First-principles data

A vacancy on In's site in In1 N1 (charge state -3) was studied in PBEsol (remark: a lower structure may have been missed; this charge state may not be the stable one), where its distance of the 3 nearest-neighbour N atoms from the vacant lattice site equals 2.25 Å and its distance from the vacancy site to the 4th closest N atom equals 2.85 Å.